Simulation summary

When thermal ALD of NiSi2 on Si-terminated NiSi2(111) from Ni(dmap)2, then SiH4 (doses: 10 Pa for 2 s then 100 Pa for 10 s, with 5 s purges, dmap: 1-dimethylamino-2-propoxide) is calculated with a mean-field microkinetic model on r2SCAN+rVV10//rev-vdW-DF2 (worse than guessing on published processes) (remark: this model missed its lab check; growth from the precursor alone may be false; the model has no sink for the precursor's carbon, so any that stays limits growth; saturation is unsure, as dense layers rebuild the surface; no growth of NiSi2, with solid SiO2 favoured; that may be false, as this functional puts deposition too far uphill), the net Ni GPC at 200 °C is 0.00 atoms/nm² and the net Si GPC at 200 °C is 0.011 atoms/nm².
We ran a mean-field microkinetic model on r2SCAN+rVV10//rev-vdW-DF2 (worse than guessing on published processes) on thermal ALD of Ni on Ni(111) using Ni(Me-amd)2 followed by O₂ and then CH₃OH (doses: 10 Pa for 2 s then 100 Pa for 10 s then 100 Pa for 10 s, with 5 s purges, Me-amd: N,N'-dimethylacetamidinate) (remark: this model missed its lab check; the model has no sink for the precursor's carbon, so any that stays limits growth; saturation is unsure, as dense layers rebuild the surface; no growth of Ni, with solid C favoured; that may be false, as this functional puts deposition too far uphill) and found that its net Ni GPC at 200 °C is 0.00 atoms/nm².